We ran r²SCAN+rVV10 on a slab of Pca2_1 Hf₀.₅Zr₀.₅O₂(111) in contact on both sides with the (111) surface of short-circuited iridium electrodes (6 cation planes thick, ordered alloy, fcc Ir strained to fit the film, abrupt single-domain model, polarization counted from cubic fluorite, polarized from bottom to top, with one O vacancy in the outermost layer at the top interface, one per 45 Å², neutral cell, planes counted from the interface that the polarization points away from) (remark: not checked against measurements) and found that its layer-projected DOS at the Fermi energy, cation layer 1 is 0.050 per eV per cation, its layer-projected DOS at the Fermi energy, cation layer 2 is 0.0029 per eV per cation, its layer-projected DOS at the Fermi energy, cation layer 3 is 0.00017 per eV per cation, its layer-projected DOS at the Fermi energy, cation layer 4 is 0.00025 per eV per cation, its layer-projected DOS at the Fermi energy, cation layer 5 is 0.0043 per eV per cation and its layer-projected DOS at the Fermi energy, cation layer 6 is 0.085 per eV per cation. We ran r²SCAN+rVV10 on a gain peak (mostly the umbrella of CH3 bonded to N) in the infrared difference spectrum (after less before, reacting groups only, field normal to the surface, 20 cm-1 line width) of the step Hf(NMe2)4 → Hf(NMe2)3* + NMe2* on Ge(100)-p(2×2) (clean, buckled dimers) (1.3 nm² per periodic cell) (remark: the product may have lower forms) and found that its harmonic frequency ω is 1413 cm⁻¹. We ran r2SCAN on rhenium diffusing by the vacancy mechanism in W in Pm3̄n (replacing tungsten, with a tungsten-site vacancy as its partner) (remark: this method missed its lab check on differences between solutes) and found that its activation energy of diffusion with equilibrium vacancies is 6.91 eV and its diffusion activation energy at constant vacancy concentration is 3.15 eV. We ran HSE06 on r²SCAN geometries on a Ga atom (bonded to 4 O; 3.00 Å from the defect) at interstitial H (charge +1; as a hydroxyl; nearest metals Zn at 2.4 Å, In at 2.6 Å, In at 2.7 Å, Zn at 2.9 Å and Zn at 3.0 Å) in In-Ga-Zn oxide (amorphous, 1:1:2 metal atomic ratio) (remark: such values missed their lab check; a learned potential made the glass) and found that its ⁷¹Ga quadrupolar coupling constant C_Q is -17.0 MHz. When wurtzite Zn₀.₆₇Mg₀.₃₃O doped with 4.17% Be on the cation sites (relaxed lattice parameters and positions (zero stress), one Zn₃₀Mg₁₆Be₂O₄₈ SQS, no configurational averaging) is calculated with r²SCAN+rVV10 (remark: not checked against measurements), the a lattice parameter is 3.215 Å and the c-axis lattice parameter is 5.122 Å. We ran HSE06 on r²SCAN geometries on an O atom (bonded to 3 In and 1 Ga at 1.98 to 2.19 Å) in a-InGaO (In:Ga = 2:1) (quenched structure 5, no defects) (remark: such values missed their lab check; a learned potential made the glass) and found that its nuclear quadrupole coupling constant C_Q of ¹⁷O is -2.18 MHz. We ran r²SCAN ΔSCF on substitutional rhenium on the molybdenum site neighboring substitutional carbon on the sulfur site (Re_Mo–C_S) in molybdenite (MoS₂) in P6₃/mmc (2H polytype, at the measured lattice, charge +1, atom: Re with 1 C at 2.01 Å and 5 S at 2.39 to 2.40 Å, part of the defect) (remark: such values missed their lab check, which had only other elements; the frozen core may make Re's shifts too large) and found that its Re 4f BE shift referenced to the rhenium-on-molybdenum defect with charge +1 is -0.17 eV, its initial-state component of the Re 4f XPS chemical shift, referenced to rhenium substituting for molybdenum in the +1 charge state is -0.19 eV and its final-state contribution to the Re 4f core-level shift relative to Re on the Mo site in charge state +1 is 0.02 eV. When a ferroelectric o-phase (Pca21) Hf₀.₅Zr₀.₅O₂ (001) layer between two grounded Ti-terminated TiN (111) contacts (8 cation planes, ordered alloy model, TiN in the rock-salt structure strained to fit the film, abrupt interfaces with a single polar domain, P counted from cubic fluorite, top-interface first electrode plane with its metal swapped for Mo, polarized away from the top interface) is calculated with RPBE on r²SCAN+rVV10 geometries (remark: the same calculation in HSE06 missed its lab check; the film became distorted at an interface), the n-type SBH (polarization away from the interface) is 1.22 eV, the electron Schottky barrier height with polarization pointing toward the interface is 0.33 eV, the hole Schottky barrier height with polarization pointing away from the interface is 2.90 eV and the E_F − E_V at the interface that the polarisation points towards is 3.79 eV.